DFT results

Calculations on SrCuNiF6 in C2 with r²SCAN+U yield an elastic constant (C44) of 38.2 GPa, an elastic constant (C55) of 37.9 GPa, an elastic constant (C66) of 16.2 GPa, an elastic constant (C15) of 11.4 GPa, an elastic constant (C25) of -15.2 GPa and an elastic constant (C35) of 1.8 GPa.

With r²SCAN + SOC, we obtain for PtRb4Si2O7 in #2 a valence spin splitting of 0.00 meV, a valence spin splitting coefficient α of 0.00 eV Å, a conduction spin splitting of 0.00 meV and a conduction spin splitting coefficient α of 0.00 eV Å.

Calculations on C6H8I4N4Pb in C2/c with DFT-HSE06 yield a computed band gap of 2.29 eV.

With r²SCAN+rVV10, we obtain for DyPmNa2Te4 in #10 an energy of formation of -1.57 eV per atom.

With r²SCAN + SOC, we obtain for MnCo5Al4 in P4/mmm a spin magnetisation of 0.49 T.

With DFT-r2SCAN, we obtain for Ru5Zr2B4 in #55 a nearest neighbours (B–B) of 1.74 Å, a nearest neighbours (Ru–B) of 2.16 Å and a nearest neighbours (Zr–Ru) of 2.71 Å.

With DFT-r2SCAN, we obtain for SnCuLu in #194 an energy of formation of -0.53 eV per atom.

With r²SCAN+rVV10, we obtain for 1T-VSeS a field gradient Vzz (S) of -2.25 ×10²¹ V/m², a field gradient's asymmetry (S) of 0.00, a quadrupole coupling size (S) of 3.78 MHz and a highest NQR line (S) of 1.89 MHz.